{"formula": "H-covered 3C-SiC(001)-2×1", "case": "reaction H* → H(g) (desorption of a radical) at a surface Si atom, 1.52 nm² simulation cell", "xc": "r2SCAN+rVV10", "remark": "not checked against measurements", "reaction energy for desorption [eV]": 3.73}
{"formula": "hydrogen-terminated GaN(000-1) surface", "case": "reaction H* → H(g) (desorption of a radical) at a surface N atom, θ_H = 0.75 ML, cell area 1.05 nm²", "xc": "rev-vdW-DF2//r2SCAN+rVV10", "remark": "not checked against measurements", "reaction energy for desorption [eV]": 4.81}